Calculated properties

- IrSbS (space group Pca2₁), (100) surface plane, 12.1 Å film: DFT-PBEsol specific surface energy 1.37 J/m²
- BaPt₄Al₄ (space group I4/m), (001) surface plane, 9.2 Å film: hybrid DFT (HSE06) (remark: doubtful: it includes the strain energy of another functional's geometry) specific surface energy 1.18 J/m²
- stannite Ag2CdGeSe4 (space group I-42m), (100) surface, 5.9 Å film: DFT (LDA) (remark: doubtful: it includes the strain energy of another functional's geometry) specific surface energy 0.58 J/m²
- Sc5TiIn6 (space group Immm), (001) surface, 13.3 Å film: MACE-MPA-0 (machine-learned potential) specific surface energy 0.96 J/m²
- Pt2CuZn (space group I4/mmm), (100) surface, 7.9 Å film: r²SCAN+SOC (remark: doubtful: it includes the strain energy of another functional's geometry) specific surface energy 1.90 J/m²
- Ag₈Cu (space group R3̄), (0001) surface plane, 20.8 Å film: MEAM (force field) specific surface energy 0.84 J/m²
- AlVO4 (space group Cmcm), (110) surface, 13.6 Å film: DFT-PBEsol specific surface energy 1.41 J/m²
- pseudobrookite Sc₂TiO₅, (010) surface plane, 10.2 Å film: r²SCAN+D3(BJ) specific surface energy 1.41 J/m²
- Zr₅Ti₄Ir₄ (space group I4/m), (101) surface plane, 7.9 Å film: DFT-PBEsol specific surface energy 1.94 J/m²
- EuCdPb (space group P6₃mc), (112̄0) surface plane, 7.5 Å film: HSEsol (remark: doubtful: it includes the strain energy of another functional's geometry) specific surface energy 0.81 J/m²
- Ba₂Au₆AgZn (space group C2/m), (010) surface plane, 6.9 Å film: MACE-MPA-0 (machine-learned potential) (remark: doubtful) specific surface energy 0.49 J/m²
- Sc₂SnN (space group R3̄m), (112̄0) surface plane, 4.9 Å film: SevenNet-l3i5 (machine-learned potential) specific surface energy 1.07 J/m²